* regular Si-Si bond with added OH near the interface of nitrided SiO2 on Si(001), 1.2 Å into the Si from interface 1: HSE (remark: one site in one model; a lower structure may be missing; not checked against measurements) binding energy (positive if bound) relative to a free OH radical, Fermi level at the VBM of Si 3.86 eV, passivation energy relative to a free OH radical (positive for binding), mid-gap Fermi level in Si 3.30 eV, energy released on binding a free OH radical, Fermi level at the conduction band minimum of Si 2.77 eV